Simulation summary

crystal, functional, energy after the jump minus energy before [eV], migration barrier height ΔEm [eV]
"nitrogen diffusion via the Si⁰–Si²⁺–O pathway at the -4.5% strained SiO2/Si(001) interface (model B, entry 35, d(Si–Si) = 2.42 Å, ∠Si–O–Si = 145°)", HSE, 4.59, 5.44